Calculated properties

crystal & symmetry & system & method & remark & result \\
\hline
cubic Y2PdZn & Fm-3m & - & PBEsol & - & magnetic moment 0.00 μB per atom \\
monoclinic PbSi2O6 & C2/c & - & G0W0@r2SCAN & - & computed band gap by G0W0 4.08 eV \\
HfO2: monoclinic HfO2 with 1 F and 2 H added, in charge state +1, structure 5f4c41 & - & - & our DFT code (PBEsol) & - & energy from the start -0.80 eV \\
SnO grown at 400 °C (anion share 1) with Tl at a doping level of 10^17.5 cm⁻³ & - & - & VASP (PBEsol with hybrid band edges) & in holes, at the solubility limit & log10 of the doping limit per cm³ 18.72 \\
rhombohedral NpO3 & R-3c & - & r2SCAN & - & largest atomic moment 1.07 μB; magnetisation 0.00 T; lead of parallel spins over the best other order -33 meV per magnetic atom \\
rhombohedral Mg3TeO6 & R3 & - & HSE06 & - & computed band gap 5.12 eV \\
GaSe doped with phosphorus (10^18.65 cm⁻³) and oxygen (10^16 cm⁻³) at a growth temperature of 400 °C and an anion share of 1 & - & - & HSE06 defect energies in mass-action equilibrium & - & log10 of the holes per cm³ 16.25; log10 of the compensating charge per cm³ 12.71 \\
tetragonal LaNi2B2C & I4/mmm & H(i) & r2SCAN & - & binding energy of one added H atom -0.68 eV; volume that one added H atom takes up 4.3 Å³; change of the cell's net moment with one H atom added 0.00 μB \\